Simulation summary

At the transition-state theory on optB88-vdW//r2SCAN+rVV10 level, the reaction MoCl5 → MoCl4* + Cl* at a full inhibitor layer of benzenethiol (bound by PhSH + OH* → C6H5S* + H2O; 2.7 per nm²), less one molecule per cell, on amorphous Al2O3 with 7.2 OH per nm² (1.11 nm² cell, gas at 10 Pa) (remark: not checked against measurements; one patch of a glass that a learned potential made; the product can fall back, so it assumes a further step that takes 1 s; the slab has a lower form; with estimated vibrations) shows a log10 of the net rate per site in s⁻¹ at 250 °C, ignoring competing reactions of -4.0, a log10 of the net rate per site in s⁻¹ at 400 °C, ignoring competing reactions of -5.0 and a log10 of the net rate per site in s⁻¹ at 550 °C, ignoring competing reactions of -6.6.

At the transition-state theory on r2SCAN+rVV10 level, the reaction ethanedithiol → S* + C2H4* + S* + H* + H* (in which further bonds part too; ethanedithiol = 1,2-ethanedithiol) on clean tungsten (110) surface (A = 1.13 nm², P = 10 Pa) (remark: this method missed its lab check on sticking probabilities; other bonds change too; the saddle covers only part of the step; the saddle may be that of another motion; with estimated vibrations) shows a log10 of the net rate per site in s⁻¹ at 150 °C, ignoring competing reactions of 4.4, a log10 of the net rate per site in s⁻¹ at 250 °C, ignoring competing reactions of 4.4, a log10 of the net rate per site in s⁻¹ at 350 °C, ignoring competing reactions of 4.3 and a log10 of the net rate per site in s⁻¹ at 450 °C, ignoring competing reactions of 4.3.